CuPt-ordered InGaAs2 | r²SCAN+rVV10 | bulk modulus 65 GPa
monoclinic Cs5RbCl6 [P2/m, #10] | PBE (remark: doubtful) | hole mass (harmonic mean over directions) 1.540 m_e
trigonal ZrSi5C6 [P3m1, #156] | r²SCAN (remark: doubtful: it includes the strain energy of another functional's geometry) | energy of formation -0.21 eV/atom
tetragonal KInTe2 [I4/mcm, #140] | PBEsol (remark: doubtful: it includes the strain energy of another functional's geometry) | energy of formation -0.66 eV/atom
monoclinic HfVO4 [P2_1, #4], +1% (010) biaxial strain | PBE | longest distance from V to its first shell of neighbours 2.154 Å | strain normal to the (010) plane -1.020 %
cubic PtFe [Pm-3m, #221], with the lattice vectors of NiFe | LDA | mean distance to the nearest neighbour 2.397 Å | mean distance from the Pt site to its 8 nearest neighbours 2.397 Å
Al6Sb5Bi [P-4m2] | optB88-vdW | mean electron mass 0.06 m_e
trigonal ZrGeSi2O8 [P3m1, #156] | PBEsol | hole mass (harmonic mean over directions) 2.049 m_e
orthorhombic Ga2AlNP2 [Imm2, #44] | PBE | hole mass (harmonic mean over directions) 0.207 m_e | shear modulus (Hill average) 59.22 GPa | Young's modulus (Hill average) 148.0 GPa
rhombohedral MgZnO2 [R3m, #160], -1.2% (0001) biaxial strain | PBEsol | static permittivity 7.4
orthorhombic MnFeCo3Pd3 [Pmmm, #47] | PET-OMat-S (machine-learned potential) | shear modulus (Hill average) 63.58 GPa | Young's modulus (Hill average) 158.9 GPa
monoclinic Sn3GeO4 [C2/m, #12] | rev-vdW-DF2 | volume 17.2 Å³/atom
Ag [Fm-3m] | PBE | density of states within about 0.2 eV of the Fermi level 0.262 states/eV per atom | mean Fermi velocity 14.25 10⁵ m/s
FeCoO2 [P4/mmm], -0.75% biaxial strain in the (001) plane | PBEsol (remark: not the ground state) | density of states within about 0.2 eV of the Fermi level 0.922 states/eV per atom | mean Fermi velocity 1.474 10⁵ m/s | spin polarisation near the Fermi level -71.93 % | largest spin moment on one atom 3.692 μB | energy relative to the unstrained cell 1.011 meV/atom | mean in-plane stress, positive in tension -2.142 GPa
monoclinic Hf2N2O [Cm, #8], [010]–[100] shear strain: +4.5% | PBEsol | calculated smallest direct gap 2.023 eV
monoclinic Sn3Si5 [C2/c, #15], with the lattice vectors of Ge3Si5 | PW91 (remark: doubtful: the gap is so narrow that the bands may be inverted) | hole mass (harmonic mean over directions) 0.186 m_e